crystal  space group  method  remark  result
cubic Cs$_2$H$_6$Pd  #225  LDA  doubtful  hole effective mass m$_h$* harmonically averaged over directions 1.505 mₑ
MgNi2In  P63/mmc  PBEsol  -  E$_f$ -0.17 eV/atom
orthorhombic Cd$_3$SSe$_2$  #36  HISS  -  calculated E$_{gap}$ 2.24 eV
BaPdO3  P63/mmc  LDA  doubtful  hole effective mass m$_h$* harmonically averaged over directions 2.739 mₑ